Simulation summary

## Au1 Ru2 Ti3 (101) (#123), slab thickness = 11.6 Å
vdW-DF2 results
density of states within about 0.2 eV of the Fermi level: 0.867 states/eV per atom

## Bi1 Cd1 Cl1 S2 (110) (#12), slab thickness = 11.3 Å
DFT (LDA) results
remark: doubtful: it includes the strain energy of another functional's geometry
surface energy: 0.43 J/m2

## Pd1 Si1 Ti1 (010) (#62), slab thickness = 3.7 Å
HISS+SOC results
work function: 4.61 eV

## Ag1 Cr1 P2 S6 (#13), two-dimensional crystal, 2 layers thick
hybrid DFT (HSE06) results
remark: not the ground state
magnetic moment: 0.30 μB/atom

## Al8 La1 Mn4 (#139), neutral Mn_i, 26-atom supercell
DFT-PBEsol results
remark: not the ground state; doubtful
largest shift of a host atom: 0.465 Å

## Hf1 N4 Nb1 Ti2 (#99), Fe_Ti (site 1 of 2), 1 out of 8
DFT-PBEsol results
density of states within about 0.4 eV of the Fermi level: 0.412 states/eV per atom
spin polarisation near the Fermi level: -5.86 %
net spin moment of the cell: 3.206 μB
largest spin moment on one atom: 2.910 μB

## Be8 O7 Se1 (#156)
DFT-PBEsol results
Poisson's ratio (Hill average): 0.237
longitudinal speed of sound in a polycrystal: 9.843 km/s
transverse speed of sound in a polycrystal: 5.778 km/s
elastic Debye temperature: 954.0 K

## monoclinic Ga2O3
M06-2X results
calculated widest gap near the Fermi level: 8.184 eV
calculated gap between filled and empty levels: 8.184 eV
experiment: band gap = 4.8 eV (approximate)

## TiMn2Ga3 (Cmmm)
MACE-MPA-0 (machine-learned potential) results
lowest optical phonon at the zone centre (negative if imaginary): 131.1 cm⁻¹

## GaAl4PAs4 (Imm2)
DFT-PBEsol results
remark: without LO-TO splitting
highest zone-center phonon: 423 cm-1

## chalcopyrite ZnGeP2, Te_P, 1 out of 16
r2SCAN+SOC results
calculated gap between filled and empty levels: 0.000 eV

## PdGeS (Pca21), neutral S-on-Pd antisite, 24-atom cell
hybrid DFT (HSE06) results
calculated widest gap near the Fermi level: 0.542 eV
calculated gap between filled and empty levels: 0.542 eV

## Si4 Ti1 Zr1 (010) (#2), slab thickness = 5.0 Å
DFT-PBEsol results
work function: 4.22 eV

## Al1 In1 Zr2 (#123), Si_Al, 1 out of 8
DFT (r2SCAN) results
density of states within about 0.4 eV of the Fermi level: 0.608 states/eV per atom

## Fe6 Ga1 (0001) (#166), slab thickness = 17.1 Å
DFT-PBEsol results
density of states within about 0.2 eV of the Fermi level: 1.038 states/eV per atom
largest spin moment on one atom: 2.933 μB

## Sb3 Sn1 (#25), neutral V_Sn, supercell of 32 atoms, under tin-rich conditions
DFT-PBEsol results
remark: doubtful: it relaxed to a cell whose proportions differ from the given one's by over 8%
formation energy: 1.25 eV

## Ga2AlAs3 (R3), neutral As vacancy (site 3 of 4), 48-atom cell
DFT (LDA) results
remark: doubtful
net spin moment of the cell: 0.000 μB
largest spin moment on one atom: 0.000 μB

## Ni1 Ru4 Si5 (100) (#12), slab thickness = 5.9 Å
DFT (r2SCAN) results
density of states within about 0.2 eV of the Fermi level: 0.618 states/eV per atom

## Ga1 Pt12 Y3 (#123), neutral V_Pt (site 4 of 5), 32-atom supercell, referenced to the pure elements
DFT-PBEsol results
formation energy: 1.57 eV

## Al3 As2 Bi1 Ga1 P1 (#8)
hybrid DFT (HSE06) results
calculated band gap: 0.81 eV

## Ge2 Rh2 U1 (100) (#129), slab thickness = 8.3 Å
CHGNet 0.3.0 (machine-learned potential) results
remark: not the ground state
surface energy: 0.84 J/m2

## Hf3Ta2S2Se8 (Cm)
r2SCAN+D3(BJ) results
formation energy: -1.34 eV/atom

## Hf2 Se8 Ti1 Zr1 (#10), two-dimensional crystal, 2 layers thick
HSE06+D3 results
calculated band gap: 0.81 eV

## Bi1 Lu1 O8 Sb1 Y1 (#5)
B1WC results
calculated band gap: 2.70 eV